Calculated properties

RPBE//r2SCAN+rVV10 predicts that the reaction B2H6(g) → BH3* + BH3(g) (dissociative adsorption; one BH3 stays on the Ga atom) at the two atoms of one dimer (bare Ge and bare Ga) on otherwise hydrogen-terminated Ge(001) 2x1 surface (in-plane supercell area 2.56 nm²) (remark: not checked against measurements) has an adsorption energy of the reactant before it reacts (negative values mean binding) of 0.15 eV and an E(separated products) − E(separated reactants) of 0.90 eV.
RPBE//rev-vdW-DF2 predicts that SiH₄ adsorbed on (111)-oriented, Ni/Si-terminated NiSi after prior adsorption of 2.6 PF₃ per nm² (slab cell with a surface area of 1.16 nm²) (remark: the same calculation in rev-vdW-DF2 missed its lab check on clean surfaces) has an adsorption energy E_ads (negative = bound) of 0.31 eV and a change in adsorption energy relative to the clean surface (positive = weaker binding) of 0.18 eV.
DFT-r2SCAN gives an O atom (bonded to 2 In and 2 Zn; 3.71 Å from the defect) at two interstitial H from a split H2 (charge 0; as one H on metal and a hydroxyl; the metals nearest to either H are In at 1.7 Å, Zn at 2.5 Å, Ga at 2.6 Å, In at 2.6 Å and Ga at 3.0 Å) in a-In–Ga–Zn–O with cation ratio In:Ga:Zn = 2:1:1 (remark: such values missed their lab check; a learned potential made the glass; the structure isn't a minimum in HSE06; the sign means little, as η is near 1) a C_Q (e²qQ/h) of ¹⁷O of 3.50 MHz and an asymmetry η_Q of the quadrupole coupling tensor of 1.
DD-PBE0 on HSE06 geometries gives the Be-C pair (Be_Al–C_N) in wurtzite AlN (P6₃mc, no. 186) (charge +1, spin 1/2, about Cs symmetry, nucleus: Al with 3 N at 1.85 to 1.91 Å and 1 C at 2.23 Å, 2.23 Å from the atom with the most spin, mean of 2 alike) (remark: this charge is never the stable one) a quadrupole coupling constant C_Q(²⁷Al) of 12.5 MHz and a Voronoi spin population of the atom of 0.062 electrons.
DFT (LDA) predicts that rutile-type TiO₂ with 1 In and 1 V substituted on the Ti sublattice per 16-formula-unit cell (minimum-energy configuration among those examined, no residual stress, sp. gr. Cm, rutile parent-cell axes (a ≤ b)) (remark: the same calculation in r2SCAN+rVV10 missed its lab check; the cell is polar, so this may be a frozen ferroelectric's response; undoped rutile TiO2 comes out much too soft) has a soft-mode wavenumber along a of 124 cm^-1, a soft-mode frequency (E ∥ b) of 124 cm^-1, a soft-mode frequency along the c axis of 86 cm^-1, a proportion of the ionic dielectric response along a arising from the soft phonon of 0.14, a soft-mode fraction of the ionic dielectric tensor component ε_ion,bb of 0.14 and a soft-mode share of the c-axis lattice permittivity of 0.24.
DFT-r2SCAN gives Ni substituting for Si at the (112)[1-10] symmetric tilt grain boundary in C11b WSi2 (one solute atom per 0.82 nm²) (remark: not checked against measurements) a solute-induced change in the work of separation per solute atom in the Rice-Wang model, lowest-energy site on either fracture surface (negative = embrittling) of 0.79 eV, a W_sep(segregated) − W_sep(clean), solute at the lowest-energy site on either fracture surface of 0.15 J/m² and an E_seg^FS (substitutional in bulk WSi₂ → lowest-energy site on either fracture surface, negative = bound) of -0.17 eV.
DD-r2SCAN gives the Ga-vacancy pair (Ga_Si–Vac_Si) in 4H-SiC (P6₃mc, no. 186) (hk configuration on Si sites, total magnetic moment 3 μ_B for q = -2 and 2 μ_B for q = -3) (remark: the spin is unsure; the pair isn't bound at some charges) a (−3/−2) triple acceptor level above the valence band of 2.83 eV and a (−3/−2) triple acceptor level below the conduction band of 0.68 eV.
PW6B95-D3(BJ)//ωB97X-D3(BJ) gives the gas-phase silylation Ni(tmeda)Cl2 + SiH2Cl2 → Ni(SiHCl2)(tmeda)Cl + HCl (tmeda: tetramethylethylenediamine) (remark: not checked against measurements) a molar reaction enthalpy Δ_rH at T = 298 K of 91.7 kJ mol⁻¹.
r2SCAN+rVV10 predicts that a surface O atom (bonded to Si, and to Zr of the adsorbate; level with the adsorbate-free surface's top heavy atom; one of 2 alike) beside the adsorbed product of the step O-H* + O-ZrCl3* → (O)2ZrCl2* + HCl (earlier: ZrCl4 binds at O-H and loses Cl as HCl) on α-cristobalite SiO2(101) with 4.9 single silanols per nm² (coverage 0.61 per nm²) (remark: the product may have lower forms) has a d(O–Si) of 1.63 angstrom and an interatomic distance of the O-Zr bond (substrate to adsorbate) of 1.93 angstrom.
rev-vdW-DF2 gives HCOOH* decomposition to CHOH* and O* on the (211) face of rhodium carrying 1.7 acetylacetonate groups per square nanometer (1.78 nm² cell, acac: acetylacetonate) (remark: this method missed its lab check on clean surfaces' barriers) an E_TS − E_IS, with the adsorbed reactant as initial state of 0.94 eV and a reverse activation energy relative to the separately adsorbed products of 1.18 eV.
LAK on r2SCAN geometries gives an O atom (of a hydroxyl; neighbours Zn at 2.01 Å (which has 4 O), Zn at 2.03 Å (3 O), Zn at 2.06 Å (4 O); H at 0.980 Å; 0.98 Å from the defect) at interstitial H (charge -1; as a hydroxyl; nearest metals Zn at 2.4 Å, Zn at 2.5 Å, Zn at 2.5 Å, Zn at 2.6 Å and Ga at 2.8 Å) in gallium zinc oxide (amorphous, 1 Ga per 5 Zn) (remark: such values missed their lab check; a learned potential made the glass; metals trap two of the electrons, and in HSE06 such forms are almost never as stable as charge +1; includes a lasting rearrangement of the glass) a C_Q (e²qQ/h) of ¹⁷O of -5.38 MHz and an asymmetry η_Q of the quadrupole coupling tensor of 0.07.
HSE06 on r2SCAN geometries gives an O atom (bonded to 1 Ga and 2 Zn; 2.58 Å from the defect) at interstitial H (charge -1; as H on metal; nearest metals Zn at 1.6 Å, Zn at 1.7 Å, Zn at 2.3 Å, Zn at 2.5 Å and Ga at 2.9 Å) in gallium zinc oxide (amorphous, 1 Ga per 2 Zn) (remark: such values missed their lab check; a learned potential made the glass; usually not the lowest form at this charge) a C_Q (e²qQ/h) of ¹⁷O of 4.43 MHz.
LAK on r2SCAN geometries predicts that an O atom (bonded to 1 In and 2 Ga; 3.85 Å from the defect) at an O vacancy (charge +2; the missing O was bonded to 1 In and 2 Ga; nearest metals Ga at 2.1 Å, Ga at 2.4 Å, In at 2.5 Å, Ga at 3.6 Å and Ga at 3.6 Å) in indium gallium oxide (amorphous, 1 In per 5 Ga) (remark: such values missed their lab check; a learned potential made the glass; includes a lasting rearrangement of the glass) has a C_Q (e²qQ/h) of ¹⁷O of 4.36 MHz.
rev-vdW-DF2 predicts that solid Hf(C5Me5)2H2 (molecular crystal, sp. gr. P21212, primitive cell with 8 formula units, hypothetical packing borrowed from the Zr analogue) (remark: this method missed its lab check on differences between like compounds; this functional's sublimation energies depend on the pseudopotentials) has an E_sub (no ZPE or thermal corrections) of 123.6 kJ mol⁻¹, a Δ_subH at 298 K (approximated by static Δ_subE − 2RT) of 118.7 kJ mol⁻¹, a ΔE (crystal → unrelaxed gas-phase molecules) of 127.5 kJ mol⁻¹ and an intramolecular energy change on going from the crystal conformation to the relaxed gas-phase conformation of -3.9 kJ mol⁻¹.
HSE06+rVV10 on r2SCAN+rVV10 geometries predicts that one Sr atom on free-standing monolayer 1H-WS2 with a vacancy of one W and all its six S neighbours (remark: not checked against measurements; the empty opening is metastable; leaving the opening costs more) has a trans-sheet penetration energy barrier measured from the as-landed position of 0.87 eV.
DFT-HSE06 predicts that La on Hf's site next to Ta on Hf's site in HfO2 (Pca21) (charge +1, spin 1/2, about C1 symmetry, nucleus: Hf with 7 O at 2.02 to 2.24 Å, 2.09 Å from the atom with the most spin) (remark: a lower, rearranged state exists; the electron may be partly the host's own; the isotropic part lacks core polarization) has a ¹⁷⁷Hf isotropic hyperfine parameter a_iso of -25.5 MHz and a dipolar ¹⁷⁷Hf hyperfine coupling constant T (A∥ = a_iso + 2T) of -0.89 MHz.
HISS gives a regular Zn atom (as a self-trapping site) near the interface of amorphous Al2O3 on amorphous InGaZn4O7 (3.5 Å into the amorphous InGaZn4O7 from interface 2, at a site bonded to 4 O, Fermi level at the VBM of amorphous InGaZn4O7) (remark: one site in one model; not checked against measurements) a charge-state 0 formation energy measured from the as-built neutral site of 0.00 eV.
PBEsol on HSE06 geometries predicts that the Mg-O pair (Mg_C–O_C) in diamond (C) (Q = -1, S = 1/2, point group ~Cs) has a total net spin on carbon atoms of 0.90 electrons, a total net spin on magnesium atoms of 0.01 electrons and a total net spin on oxygen atoms of 0.09 electrons.
B3LYP-D4/C-PCM gives the first transition state in the aqueous oxidation of the Si-Si bond of SiH(OH)2-SiH3 (a cluster model of silicon) by H2O2 with F⁻ (3 further explicit waters, etchant at 1 mol/L, its parts already together, multistep oxidation; at this point: Si-O forms and H transfer) a Si–Si_LG distance (LG: leaving group) of 2.351 angstrom, an imaginary frequency magnitude of 42 cm^-1, an interatomic distance r(Si-O) for the developing bond of 2.136 angstrom and a ∠(forming bond, bond to LG) of 87 degrees.
HISS gives the C-C pair (C_Si–C_Si) in β-Si₃N₄ (total spin moment of 1 μB in the +1 charge state and 0 μB in the 0 charge state, with a metastable structure in the +1 charge state) (remark: the pair isn't bound at some charges) a mass-weighted atomic displacement between the relaxed +1 and 0 charge states of 1.15 amu^½ Å and a largest atom displacement on changing charge state, +1/0 of 0.12 angstrom.
rev-vdW-DF2//r2SCAN+rVV10 gives the etch step *In + *OH + HCl(g) + H2O(g) → *In-Cl + H2O(g) + H2O(g) (HCl turning OH into H2O, with H2O as the proton's relay) on hydroxylated c-In₂O₃(111) (bixbyite) with 3.4 bridging OH per nm² (A_cell = 1.78 nm²) (remark: not checked against measurements; includes a rearrangement after desorption) an energy change on desorption of both gaseous product molecules of 1.31 eV.
LAK on r2SCAN geometries predicts that a Ga atom (bonded to 4 O; 3.48 Å from the defect) at an O vacancy (charge 0; the missing O was bonded to 4 In; nearest metals In at 1.7 Å, In at 1.9 Å, In at 2.3 Å, In at 2.4 Å and Ga at 3.5 Å) in amorphous In-Ga oxide (In:Ga = 2:1) (remark: such values missed their lab check; a learned potential made the glass; it may ionize in a larger cell; the sign means little, as η is near 1) has a ⁷¹Ga quadrupole coupling constant (C_Q) of -19.2 MHz.
ωB97M-V//ωB97X-D3(BJ) predicts that the gas-phase dissociative electron attachment e⁻ + Sc(OH)(OiPr)2 → Sc(OiPr)2⁻ + OH (remark: not checked against measurements) has a 0 K thermochemical limit for the reaction of 4.70 eV.
ωB97X-D3(BJ) gives GeH₄ + SiF₂ → GeH₃SiHF₂ (insertion, gas phase) a Hirshfeld charge at the Ge center of the product of 0.19 e and a Hirshfeld charge at the Si center of the product of 0.42 e.
RPBE//rev-vdW-DF2 predicts that the reaction Ni(CH2CHCH)(Cp)* → Ni(Cp)* + CH2CHCH* on Al-terminated Ni2Al3(10-11) has an E_TS − E_IS, with the adsorbed reactant as initial state of 0.15 eV.
DFT-HSE06 predicts that As substituting for the Si atom at a dangling-bond site (three C back bonds) near the interface between SiO₂ and the polar faces of 4H-SiC (interface 1 (SiO₂ on the silicon face, (0001), of 4H-SiC), 0.8 Å into the 4H-SiC) (remark: one site in one model; shallow levels aren't counted) has an equilibrium charge state for E_F = E_VBM of 4H-SiC of 1 e and a stable charge state for E_F at the 4H-SiC conduction band minimum of 0.00 e.
DFT-PBEsol gives Ni diffusion in bulk hcp Ru (remark: the same calculation in r2SCAN missed its lab check) a relative energy of substitutional Ni, referenced to the most stable Ni state there of 0.00 eV and a relative energy of the substitutional Ni–vacancy pair on Ru sites, referenced to the most stable Ni state there of 2.95 eV.
ωB97M-V/C-PCM//B3LYP-D4 gives the reaction in water in which H₂O₂, acting with the F⁻ anion, oxidizes the Si–Ge bond of SiH₃-GeH₃ (a molecular model of SiGe) (3 additional explicit water molecules, 1 M preassociated etchant, stepwise oxidation) (remark: this method missed its lab check; the change with temperature is unreliable; ωB97M-V's barriers for Ge and SiGe are far above those from measured etch rates) a lg(k/s⁻¹) per bond from Eyring theory at 80 °C and c(preassociated etchant) = 1 mol/L of -2.5.
DFT-r2SCAN gives an O atom (neighbours Ga at 1.85 Å (which has 4 O), Ga at 1.92 Å (4 O), Zn at 1.95 Å (3 O); 1.98 Å from the defect) at an O vacancy (charge +2; the missing O was bonded to 2 Ga and 1 Zn; nearest metals Ga at 2.3 Å, Zn at 2.3 Å, Ga at 2.4 Å, Ga at 3.1 Å and Ga at 3.4 Å) in amorphous Ga-Zn oxide (Ga:Zn = 2:1) (remark: not checked against measurements; a learned potential made the glass; without the cell's charged background, about 0.2 eV higher per unit of positive charge; with the core hole its sign may differ) an initial-state O 1s core-level binding energy shift relative to the O average in the defect-free film of 0.49 eV and an initial-state ΔBE(O 1s) vs. the same atom without the defect of 1.12 eV.
LAK on r2SCAN geometries gives an O atom (neighbours In at 2.10 Å (which has 6 O), In at 2.22 Å (6 O), In at 2.24 Å (6 O), In at 2.30 Å (5 O); 2.74 Å from the defect) at an O vacancy holding one H (charge -1; as H on metal; the missing O was bonded to 4 In; nearest metals In at 1.9 Å, In at 1.9 Å, In at 2.2 Å, In at 2.7 Å and In at 3.9 Å) in a-In–Ga–Zn–O with cation ratio In:Ga:Zn = 4:1:1 (remark: such values missed their lab check; a learned potential made the glass; it may ionize in a larger cell; metals trap two of the electrons, and in HSE06 such forms are almost never as stable as charge +1) a C_Q (e²qQ/h) of ¹⁷O of -2.82 MHz and an asymmetry η_Q of the quadrupole coupling tensor of 0.48.
transition-state theory on rev-vdW-DF2//r2SCAN+rVV10 gives the reaction O-Sn(NMe2)3* + H2O → O-Sn(NMe2)2(OH)* + HNMe2 (co-reactant's ligand exchange; following O-H* + Sn(NMe2)4 → O-Sn(NMe2)3* + HNMe2; the grafted Sn is bonded to one O and one OH of the surface) on hydroxylated wurtzite ZnO(0001), with 5.6 bridging OH per nm² (1.08 nm² cell) (remark: r2SCAN+rVV10 missed its lab check on barriers; a higher saddle may lie on the way; the barrier may be largely the molecule's release from another site; the polar slab has an unscreened field) a log₁₀ of the rate of crossing the barrier from the gas, per free site, in s⁻¹, at p = 1 Torr and T = 200 °C of 1.6, a log₁₀ of the rate of crossing the barrier from the gas, per free site, in s⁻¹, at p = 1 Torr and T = 300 °C of 1.7, a log₁₀ of the rate of crossing the barrier from the gas, per free site, in s⁻¹, at p = 1 Torr and T = 400 °C of 1.8, a log₁₀ of the first-order rate constant for reaction from the adsorbed state, in s⁻¹, at 100 °C of -1.6, a log₁₀ of the first-order rate constant for reaction from the adsorbed state, in s⁻¹, at 200 °C of 1.6 and a log₁₀ of the first-order rate constant for reaction from the adsorbed state, in s⁻¹, at 300 °C of 3.8.
RPBE//rev-vdW-DF2 gives Al(C2H5)3 adsorbed on Al-terminated θ-CuAl2(001) precovered with 2.2 Me-amd per nm² (1.83 nm² cell, Me-amd: N,N'-dimethylacetamidinate) (remark: the same calculation in rev-vdW-DF2 missed its lab check on clean surfaces; the surface itself rearranges; the layer has a lower arrangement that the search missed) an adsorption energy E_ads (negative = bound) of 1.18 eV.